rhombohedral Sc2SbSe (R-3m)
functional: PBEsol
E_f: -1.3 eV/atom

RhPtAl2 (Cmmm)
functional: r²SCAN+SOC
E_f: -1.1 eV/atom

monoclinic Mg3Zr2TiN6 (C2/m)
functional: r²SCAN
E_f: -1.6 eV/atom

FeGa2Te4 (P-42m)
functional: MACE-MPA-0 (machine-learned potential)
remark: not the ground state
E_f: -0.2 eV/atom